Calculated properties

In-Ga-Zn oxide (amorphous, 4:2:3 metal atomic ratio), In atom (bonded to 5 O at 2.10 to 2.20 Å), no defects, quench #3 by r2SCAN with semicore states (remark: such values missed their lab check, which had only other elements; a learned potential made the glass) => indium-115 quadrupolar coupling C_Q 219 MHz
the gas-phase dissociation AlCl(OSiMe3) → Al(OSiMe3) + Cl by PBE0-D3(BJ)//ωB97X-D3(BJ) (remark: not checked against measurements) => D_0 3.09 eV
Er-doped wurtzite AlN with Er on 33.3% of cation sites, σ = 0, single SQS configuration, Al₃₂Er₁₆N₄₈ by r2SCAN (remark: not checked against measurements) => a-axis lattice parameter 3.337 Å, c-axis lattice parameter 5.168 Å
a-Al₂O₃ slab with 7.2 surface OH per nm², reaction C5H15N2OSi* + H* → C5H16N2OSi at a full inhibitor layer of tris(dimethylamino)(methyl)silane (bound by SiMe(NMe2)3 + H* → SiC5H15N2* + C2H7N; 1.8 per nm²), lateral cell area: 1.11 nm² by transition-state theory on optB88-vdW//r2SCAN+rVV10 (remark: r2SCAN+rVV10 missed its lab check on layers' densities and losses; one patch of a glass that a learned potential made; the slab has a lower form) => log10 of the site-normalised net rate (s⁻¹) at 150 °C, parallel reactions not considered -3.1, log10 of the site-normalised net rate (s⁻¹) at 250 °C, parallel reactions not considered 1.3, log10 of the site-normalised net rate (s⁻¹) at 350 °C, parallel reactions not considered 4.3, log10 of the site-normalised net rate (s⁻¹) at 450 °C, parallel reactions not considered 6.5